hexagonal RbVCl3 in No. 194 was studied in r2SCAN+U+rVV10 shifted to the HSE06 gap, where its direct absorption onset at α = 1 μm⁻¹ equals 4.52 eV, its calculated E_onset − Eg equals 0.14 eV, its direct absorption onset at α = 10 μm⁻¹ equals 5.23 eV, its α_dir(589 nm) equals 0.00 per μm and its photovoltaic efficiency limit of a 0.5 μm film from direct optical transitions equals 0.0 %.
SnSO4 in P-1 was studied in r2SCAN+rVV10 shifted to the HSE06 gap, where its direct absorption onset at α = 1 μm⁻¹ equals 4.53 eV, its calculated E_onset − Eg equals 0.06 eV, its direct absorption onset at α = 10 μm⁻¹ equals 5.18 eV, its α_dir(589 nm) equals 0.00 per μm and its photovoltaic efficiency limit of a 0.5 μm film from direct optical transitions equals 0.0 %.
Within r2SCAN shifted to the HSE06 gap, monoclinic K3LuV2O8 in No. 11 is found to have a direct absorption onset at α = 1 μm⁻¹ of 5.24 eV, a calculated E_onset − Eg of 0.07 eV, a direct absorption onset at α = 10 μm⁻¹ of 5.31 eV, an α_dir(589 nm) of 0.00 per μm and a photovoltaic efficiency limit of a 0.5 μm film from direct optical transitions of 0.0 %.
rhombohedral K2Ti(IO3)6 in No. 148 was studied in r2SCAN shifted to the HSE06 gap, where its direct absorption onset at α = 1 μm⁻¹ equals 4.15 eV, its calculated E_onset − Eg equals 0.14 eV, its direct absorption onset at α = 10 μm⁻¹ equals 4.17 eV, its α_dir(589 nm) equals 0.00 per μm and its photovoltaic efficiency limit of a 0.5 μm film from direct optical transitions equals 0.0 %.
BiMgF5 in P21/c was studied in r2SCAN shifted to the HSE06 gap + spin-orbit coupling, where its direct absorption onset at α = 1 μm⁻¹ equals 6.08 eV, its calculated E_onset − Eg equals 0.19 eV, its direct absorption onset at α = 10 μm⁻¹ equals 6.23 eV, its α_dir(589 nm) equals 0.00 per μm and its photovoltaic efficiency limit of a 0.5 μm film from direct optical transitions equals 0.0 %.
Within r2SCAN shifted to the HSE06 gap, monoclinic Ag2Hf(BO3)2 in No. 12 is found to have a direct absorption onset at α = 1 μm⁻¹ of 3.86 eV, a calculated E_onset − Eg of 0.91 eV, a direct absorption onset at α = 10 μm⁻¹ of 5.42 eV, an α_dir(589 nm) of 0.00 per μm and a photovoltaic efficiency limit of a 0.5 μm film from direct optical transitions of 0.5 %.
Within r2SCAN shifted to the HSE06 gap, Na4MgF6 in R-3c is found to have a direct absorption onset at α = 1 μm⁻¹ of 8.62 eV, a calculated E_onset − Eg of 0.12 eV, a direct absorption onset at α = 10 μm⁻¹ of 9.05 eV, an α_dir(589 nm) of 0.00 per μm and a photovoltaic efficiency limit of a 0.5 μm film from direct optical transitions of 0.0 %.
Within r2SCAN+rVV10 shifted to the HSE06 gap, Pb2ThF8 in C2/m is found to have a direct absorption onset at α = 1 μm⁻¹ of 6.69 eV, a calculated E_onset − Eg of 0.17 eV, a direct absorption onset at α = 10 μm⁻¹ of 7.03 eV, an α_dir(589 nm) of 0.00 per μm and a photovoltaic efficiency limit of a 0.5 μm film from direct optical transitions of 0.0 %.